r2SCAN meta-GGA predicts that Pt2Ni (Immm, no. 71) has a reflectance (450 nm) of 66 %, a reflectance (550 nm) of 71 %, a reflectance (633 nm) of 73 % and a reflectance (650 nm) of 72 %.
r2SCAN meta-GGA predicts that Ba2Pd6AuSb (C2/m) has a states at the Fermi level of 0.33 per eV per atom.
r2SCAN meta-GGA predicts that HfGd2S5 (Pnma, no. 62) has an electron mass (along b) of 0.60 m_e, an electron mass (along c) of 1.0 m_e and an electron mass (along a) of 1.3 m_e.
r2SCAN meta-GGA predicts that B82-AlZr2 has a reflectance (450 nm) of 54 %, a reflectance (550 nm) of 52 %, a reflectance (633 nm) of 50 % and a reflectance (650 nm) of 49 %.
HSE06 hybrid DFT predicts that NaIrH2Cl8 (C2/m) has a calculated band gap of 1.3 eV.
r2SCAN meta-GGA predicts that BiHf (P2_13, no. 198) has a quadrupole coupling size (Bi) of 140 MHz and a highest NQR line (Bi) of 23.3 MHz.
r2SCAN meta-GGA gives AcSF (P4/nmm, no. 129) a field gradient Vzz (F) of 0.46 ×10²¹ V/m² and a field gradient's asymmetry (F) of 0.00.
r2SCAN meta-GGA predicts that PuScSe2 (R-3m, no. 166) has a colour CIELAB (L*) of 74, a colour CIELAB (a*) of -3, a colour CIELAB (b*) of 38 and a colour CIELAB (C*) of 38.
r2SCAN meta-GGA predicts that Au4MgK2S4 (Ibam, no. 72) has a volume of 25 Å³ per atom.
r2SCAN meta-GGA gives Ca3Ir2As4 (C2/m) a reflectance (450 nm) of 42 %, a reflectance (550 nm) of 44 %, a reflectance (633 nm) of 44 % and a reflectance (650 nm) of 44 %.
r2SCAN meta-GGA gives SnZr5 (Cmmm, no. 65) a volume of 23 Å³ per atom.
r2SCAN meta-GGA gives the 121Sb Mössbauer spectrum of MnSbO4 (Cm) a mean isomer shift against InSb of 7.94 mm/s.
r2SCAN+rVV10 predicts that BiCaNaCl6 (P-31c, no. 163) has a field gradient Vzz (Cl) of 8.70 ×10²¹ V/m², a field gradient's asymmetry (Cl) of 0.69, a quadrupole coupling size (Cl) of 17.2 MHz and a highest NQR line (Cl) of 9.25 MHz.
r2SCAN meta-GGA gives Ca2Pd3As5 (Ibam) a volume of 20 Å³ per atom.
r2SCAN meta-GGA predicts that Ir3V2MgSb3 (Cc, no. 9) has an electrons per atom (filled shells, V 3d) of 3.8, a band centre from the valence band top (filled shells, V 3d) of -1.82 eV, an electrons per atom (filled shells, Ir 5d) of 8.2, a band centre from the valence band top (filled shells, Ir 5d) of -3.20 eV, an electrons per atom (filled shells, Sb 5s) of 1.6 and a band centre from the valence band top (filled shells, Sb 5s) of -10.26 eV.
r2SCAN+U gives NpNaCl5 (C2/c, no. 15) a mean Bader charge (Na) of 0.90 e, a mean Bader charge (Np) of 2.37 e and a mean Bader charge (Cl) of -0.65 e.
r2SCAN meta-GGA predicts that UBeKS4 (P2_1/m, no. 11) has a hole mass (along b) of 0.21 m_e, a hole mass (along a) of 0.31 m_e and a hole mass (normal to the ab plane) of 9.9 m_e.
r2SCAN+rVV10 predicts that Na2IrO6H6 (P-1, no. 2) has a hole density of states mass of 7.6 m_e, an effective density of valence states at 300 K of 5.2e+20 per cm³ and a distance to the next valence band of its spin of 0.22 eV.
r2SCAN meta-GGA predicts that full-Heusler SnCo2Sc has a wavelength (dip in reflectance) of 720 nm and a reflectance (dip in reflectance) of 42 %.
r2SCAN meta-GGA gives Ga3Ir4Co (I4/mmm, no. 139) a magnetisation of 0.27 T and a spin polarisation at Fermi level of 22 %.
r2SCAN meta-GGA predicts that Ir2Rh4Fe3 (C2/m, no. 12) has a states at the Fermi level of 0.93 per eV per atom.
r2SCAN+rVV10 predicts that AuRhBaSb2 (P4/nmm, no. 129) has an interband ε2 (0.5 eV) of 38, an interband ε2 (0.75 eV) of 28, an interband ε2 (1 eV) of 22, an interband ε2 (1.25 eV) of 16, an interband ε2 (1.5 eV) of 13 and an interband ε2 (2 eV) of 11.
r2SCAN meta-GGA predicts that CoFe3 (R-3m, no. 166) has a log moment slope with log volume of 0.49 and a hydrostatic bulk modulus of 190 GPa.
r2SCAN meta-GGA predicts that Sn2CoHf6 (P-62m, no. 189) has a unscreened plasma energy of free electrons of 4.08 eV, a least unscreened plasma energy over polarisations of 1.90 eV, a lowest plasmon of 17.44 eV, a sunlight absorbed by an opaque piece of 46 %, a daylight through a 10 nm film of 26 % and a width of hyperbolic range of 0.00 eV.